{"compound": "GaP (F-43m) with O on 6.25% of the P sites (1.5×10²¹ cm⁻³)", "system": "periodic array of neutral dopants, at the undoped r2SCAN lattice, no spin-orbit coupling", "method": "r2SCAN", "remark": "not checked against measurements", "doping-induced shift of the lowest level of the split conduction band edge [eV]": -0.814, "Bloch spectral weight of the lowest-lying level of the split CB edge [%]": 9, "doping-induced energy shift of the second level from the bottom of the split CB edge manifold [eV]": 0.102, "Bloch spectral weight of the next-to-lowest level of the split CB edge [%]": 85}
{"compound": "hexagonal La2O3", "space_group": "P-3m1", "system": "C on O's site, net spin 1 μB at charge +5 and 0 μB at charge +4, in a metastable form at charge +4", "method": "HISS", "remark": "one charge is never the lowest (negative U); an unsure charge correction; the host also self-traps holes; such barriers missed their lab check, and real ones can be far lower", "classical activation energy for hole capture at charge +4, from the CC diagram [eV]": 0.23, "ΔE_b for h⁺ capture (Marcus), initial charge state +4 [eV]": 0.27}